Calculations on the (10-10) surface of SrPdIn (P-62m) (19.6 Å film) with LDA (remark: doubtful) yield a density of states within about 0.2 eV of the Fermi level of 0.566 states/eV per atom.
Calculations on the Mn_{Cu} defect in 3R beta-CuCNS (No. 160) (1/8 substitution) with GGA-PBEsol yield a net spin moment of the cell of 3.999 μB and a largest spin moment on one atom of 3.329 μB.